Calculated properties

r2SCAN+U run on Cu2CoSeO6 [P-1, #2] finished: me* at 7° from [1−10] = 2.5 m0, me* at 18° from [11−1] = 7.3 m0, electron effective mass me* at 19° from c = 12 m0
DFT-r2SCAN run on InTaO4 [Pbcn, #60] finished: me*[010] = 0.87 m0, electron effective mass along c = 1.3 m0, a-axis electron effective mass = 1.5 m0